DFT results

## O$_{4}$SbSc (Cmmm)
r2SCAN0 results
calculated lowest direct band-gap energy E$_{dir}$: 4.512 eV

## AlCu$_{2}$ScSe$_{4}$ (I-42m), biaxial ε$_{∥}$ = +0.5%, (001) plane
vdW-DF3-opt1 results
calculated lowest direct band-gap energy E$_{dir}$: 1.232 eV

## KNb$_{3}$O$_{10}$Sr$_{2}$ (P4/mmm)
DFT-HSE06 results
calculated lowest direct band-gap energy E$_{dir}$: 3.354 eV

## BaBrClH (Pm), biaxial ε$_{∥}$ = -1%, (001) plane
WC results
calculated lowest direct band-gap energy E$_{dir}$: 5.099 eV